Computed values

NaTmTl2 intermetallic (P4/mmm) by r2SCAN -> heat of formation -0.32 eV/atom
Ca3SrSb2O (Imm2) by r2SCAN -> heat of formation -1.79 eV/atom
cesium aluminum sulfide (CsAlS2) (C2/c) by r2SCAN -> heat of formation -1.56 eV/atom
Ac2NiPd intermetallic (Pmma) by r2SCAN -> heat of formation -0.50 eV/atom
NaRh2O3(OH) (P21/m) by r2SCAN -> heat of formation -1.16 eV/atom
lithium rhodium phosphide (LiRh2P2) (P-4m2) by r2SCAN -> heat of formation -0.73 eV/atom
Cd2(BF4)As (I-42d) by r2SCAN+rVV10 -> heat of formation -2.06 eV/atom
Ba2AcN2I (Pc) by r2SCAN -> heat of formation -1.25 eV/atom
CaAgAl2 intermetallic (R-3m) by PBEsol -> heat of formation -0.34 eV/atom
AgNO3 (R3c) by r2SCAN+rVV10 -> heat of formation -0.34 eV/atom; vs experimental value: AgNO3 (Pbca): formation enthalpy = -124.4 kJ/mol (298 K)
TlCsC4O4 (I-4m2) by r2SCAN -> heat of formation -0.83 eV/atom
lead nickel fluoride (PbNiF8) (R-3) by r2SCAN+rVV10 -> heat of formation -1.81 eV/atom